{"compound": "Y3Ni2CuGa3", "space_group": "P-62m", "method": "r²SCAN", "modulus of rigidity [GPa]": 40, "Young's modulus [GPa]": 105}
{"compound": "tetragonal ZrFe4P2", "space_group": "P42/mnm", "system": "double counting: fixed, kelvin: 600", "method": "PBEsol+DMFT at 600 K with a fixed double counting, paramagnetic", "charge gap of the paramagnetic DMFT solution [eV]": 0.0, "mass enhancement m*/m from DFT+DMFT": 2.1, "γ_DMFT per f.u. [mJ/(mol K²)]": 70.9, "largest long-time local moment (z component, paramagnetic DMFT) [μ_B]": 0.9, "largest instantaneous local magnetic moment along one axis from DMFT [μ_B]": 1.96}
{"compound": "cubic Na6PdI8", "space_group": "Fm-3m", "system": "double counting: fixed, kelvin: 600", "method": "PBEsol+DMFT at 600 K with a fixed double counting, paramagnetic", "largest long-time local moment (z component, paramagnetic DMFT) [μ_B]": 0.8, "largest instantaneous local magnetic moment along one axis from DMFT [μ_B]": 1.10}
{"compound": "hexagonal BaRhSn", "space_group": "P63/mmc", "method": "r²SCAN", "calculated band gap [eV]": 0.0}